Compound & System & Functional & Remark & Optical relative permittivity parallel to a & bb component of the electronic dielectric tensor & ε∞ (E ∥ c) \\
\hline
anatase TiO2 with 4 Ce for Ti in 8 formula units & one quasi-random cell, stress-free, space group P21, the ideal anatase cell's axes a ≤ b & LDA & the same calculation in PBEsol on the r2SCAN+rVV10 structure missed its lab check; the anatase cell is probably only metastable; the anatase cell is partly reconstructed; one mode may be slightly unstable & 6.72 & 6.72 & 6.91 \\
Al-substituted rutile TiO₂ with interstitial hydrogen (8-f.u. supercell, 1 Al_Ti, 1 H_i) & lowest arrangement found, (110) film clamped to the lattice of MoO2, space group P1, the ideal rutile cell's axes a ≤ b & LDA & the same calculation in PBEsol on the r2SCAN+rVV10 structure missed its lab check & 5.85 & 6.00 & 7.29 \\
perovskite phase of SrHfO₃ & (111) film at +2% biaxial strain, space group P21/c, pseudocubic axes a ≤ b ≤ c & PBEsol on r2SCAN+rVV10 geometries & this method missed its lab check & 4.45 & 4.45 & 4.43 \\
rutile TiO2 with 1 Al for Ti and 1 Ta for Ti in 8 formula units & lowest arrangement found, stress-free, space group Cm, the ideal rutile cell's axes a ≤ b & PBEsol on r2SCAN+rVV10 geometries & this method missed its lab check & 6.50 & 6.50 & 7.51 \\
rutile TiO2 with 2 Al for Ti and 1 O vacancy in 16 formula units & lowest arrangement found, (110) film at 0% biaxial strain, space group Fmm2, the ideal rutile cell's axes a ≤ b & PBEsol on r2SCAN+rVV10 geometries & this method missed its lab check; for one orientation of the dopants & 6.22 & 6.22 & 7.67 \\
oxygen-deficient Mg-doped rutile TiO₂ (1 Ti-site Mg and 1 O vacancy in 12 f.u.) & lowest arrangement found, stress-free, space group Pm, the ideal rutile cell's axes a ≤ b & LDA & the same calculation in PBEsol on the r2SCAN+rVV10 structure missed its lab check & 6.53 & 6.53 & 7.62 \\
perovskite SrTiO₃:Y,F (1 Y_Ti + 1 F_O per 8 f.u.) & lowest arrangement found, stress-free, space group P1, pseudocubic axes a ≤ b ≤ c & PBEsol & the same calculation in PBEsol on the r2SCAN+rVV10 structure missed its lab check & 5.46 & 5.41 & 5.16 \\
perovskite phase of CaZrO₃ & (001) film at +1% biaxial strain, space group P21/m, pseudocubic axes a ≤ b & PBEsol on r2SCAN+rVV10 geometries & this method missed its lab check & 4.71 & 4.64 & 4.70 \\
rutile TiO2 with 1 Hf for Ti in 8 formula units & (110) film clamped to the lattice of RuO2, space group P1, the ideal rutile cell's axes a ≤ b & LDA & the same calculation in PBEsol on the r2SCAN+rVV10 structure missed its lab check; for one orientation of the dopants & 7.31 & 7.30 & 8.25 \\
Sn-doped rutile TiO₂ (1 Sn replacing Ti in 8 formula units) & (110) film at -2% biaxial strain, space group C2/m, the ideal rutile cell's axes a ≤ b & PBEsol on r2SCAN+rVV10 geometries & this method missed its lab check & 6.60 & 6.60 & 7.78 \\
periodic (111) heterostructure of alternating SrTiO₃ and CaHfO₃ perovskite layers & 2 and 2 cation planes in turn, stress-free, space group R3, pseudocubic axes a ≤ b ≤ c & LDA & the same calculation in PBEsol on the r2SCAN+rVV10 structure missed its lab check & 5.08 & 5.08 & 5.08 \\
TiO₂ in its anatase form & (101) film at -2% biaxial strain, space group C2/m, the ideal anatase cell's axes & PBEsol & the same calculation in PBEsol on the r2SCAN+rVV10 structure missed its lab check & 6.62 & 7.03 & 6.20 \\
Te-doped rutile TiO₂ (4 Te replacing Ti in 8 formula units) & one quasi-random cell, stress-free, space group P1, the ideal rutile cell's axes a ≤ b & PBEsol & the same calculation in PBEsol on the r2SCAN+rVV10 structure missed its lab check; functionals give different forms of the rutile cell & 6.18 & 6.21 & 7.77 \\
(110) MgO/BeO superlattice in the rock-salt structure & 5 and 1 cation planes in turn, stress-free, space group Pm, pseudocubic axes a ≤ b & PBEsol on r2SCAN+rVV10 geometries & this method missed its lab check & 3.15 & 3.15 & 3.16 \\
perovskite phase of NdScO₃ & stress-free, space group Pnma, pseudocubic axes a ≤ b ≤ c & PBEsol & the same calculation in PBEsol on the r2SCAN+rVV10 structure missed its lab check & 4.79 & 5.04 & 5.04 \\
perovskite phase of CaTiO₃ & (001) film at -3% biaxial strain, space group Pm, pseudocubic axes a ≤ b & LDA & the same calculation in PBEsol on the r2SCAN+rVV10 structure missed its lab check & 6.22 & 6.20 & 5.77 \\
C-doped rutile TiO₂ (1 C replacing Ti in 8 formula units) & stress-free, space group Cm, the ideal rutile cell's axes a ≤ b & LDA & the same calculation in PBEsol on the r2SCAN+rVV10 structure missed its lab check & 6.03 & 6.18 & 7.48 \\
perovskite phase of NaTaO₃ & (001) film at -2% biaxial strain, space group Pnma, pseudocubic axes a ≤ b & PBEsol & the same calculation in PBEsol on the r2SCAN+rVV10 structure missed its lab check & 5.27 & 5.27 & 5.31 \\
perovskite phase of SrTiO₃ & (001) film clamped to the lattice of LaNiO3, space group I4cm, pseudocubic axes a ≤ b & LDA & the same calculation in PBEsol on the r2SCAN+rVV10 structure missed its lab check & 6.29 & 6.29 & 5.86 \\
(Al + Ta)-doped rutile TiO₂ (8-f.u. cell, Ti sites substituted with 1 Al and 1 Ta) & lowest arrangement found, (110) film clamped to the lattice of RuO2, space group Cm, the ideal rutile cell's axes a ≤ b & PBEsol & the same calculation in PBEsol on the r2SCAN+rVV10 structure missed its lab check; for one orientation of the dopants & 6.46 & 6.46 & 7.29 \\
perovskite SrTiO3 with 3 Ba for Sr in 4 formula units & lowest arrangement found, (111) film at -2% biaxial strain, space group Pm, pseudocubic axes a ≤ b ≤ c & LDA & the same calculation in PBEsol on the r2SCAN+rVV10 structure missed its lab check; for one orientation of the dopants & 6.53 & 6.53 & 6.53 \\
perovskite BaTiO3 with 5 Hf for Ti in 8 formula units & one quasi-random cell, stress-free, space group Pm, pseudocubic axes a ≤ b ≤ c & LDA & the same calculation in PBEsol on the r2SCAN+rVV10 structure missed its lab check & 5.24 & 5.10 & 5.10 \\
perovskite SrHfO₃:Nb,N (1 Nb_Hf + 1 N_O per 8 f.u.) & lowest arrangement found, stress-free, space group P1, pseudocubic axes a ≤ b ≤ c & LDA & the same calculation in PBEsol on the r2SCAN+rVV10 structure missed its lab check & 4.63 & 4.66 & 4.82 \\
Zr-doped anatase TiO₂ (6 Zr replacing Ti per 8 f.u.) & one quasi-random cell, stress-free, space group P-1, the ideal anatase cell's axes a ≤ b & PBEsol on r2SCAN+rVV10 geometries & this method missed its lab check & 5.06 & 5.09 & 4.72 \\
perovskite CaTiO₃ supercell of 8 formula units with 1 Ti replaced by Mg and 1 O removed & lowest arrangement found, stress-free, space group P1, pseudocubic axes a ≤ b ≤ c & PBEsol & the same calculation in PBEsol on the r2SCAN+rVV10 structure missed its lab check & 5.60 & 5.62 & 5.58 \\
periodic (110) heterostructure of alternating SrTiO₃ and LaAlO₃ perovskite layers & 1 and 1 cation planes in turn, stress-free, space group Pmma, pseudocubic axes a ≤ b & PBEsol on r2SCAN+rVV10 geometries & this method missed its lab check & 5.27 & 5.27 & 5.36 \\
anatase cell of 8 TiO₂ units with 4 Ga and 4 Ta occupying Ti positions & lowest arrangement found, stress-free, space group P2/c, the ideal anatase cell's axes a ≤ b & PBEsol on r2SCAN+rVV10 geometries & this method missed its lab check & 4.48 & 4.48 & 4.50 \\
Y-substituted rutile TiO₂ with interstitial lithium (8-f.u. supercell, 2 Y_Ti, 2 Li_i) & lowest arrangement found, stress-free, space group Ima2, the ideal rutile cell's axes a ≤ b & PBEsol on r2SCAN+rVV10 geometries & this method missed its lab check & 5.38 & 5.38 & 5.78 \\
TiO₂ (anatase, 8 f.u.) with 4 of the Ti sites occupied by In and 2 of the O sites vacant & lowest arrangement found, stress-free, space group C2/m, the ideal anatase cell's axes a ≤ b & LDA & the same calculation in PBEsol on the r2SCAN+rVV10 structure missed its lab check; the anatase cell is partly reconstructed & 4.42 & 4.60 & 4.71 \\
anatase TiO2 with 1 Al for Ti and 1 V for Ti in 8 formula units & lowest arrangement found, stress-free, space group P-42m, the ideal anatase cell's axes a ≤ b & LDA & the same calculation in PBEsol on the r2SCAN+rVV10 structure missed its lab check & 6.78 & 6.78 & 6.45 \\
rutile TiO2 with 4 Al for Ti and 2 O vacancies in 12 formula units & one quasi-random cell, stress-free, space group Pm, the ideal rutile cell's axes a ≤ b & PBEsol on r2SCAN+rVV10 geometries & this method missed its lab check & 5.34 & 5.34 & 6.05 \\
anatase TiO₂ co-doped with 1 In on Ti and 1 F on O sites per 8 formula units & lowest arrangement found, stress-free, space group Cmm2, the ideal anatase cell's axes a ≤ b & PBEsol on r2SCAN+rVV10 geometries & this method missed its lab check & 5.83 & 6.34 & 5.81 \\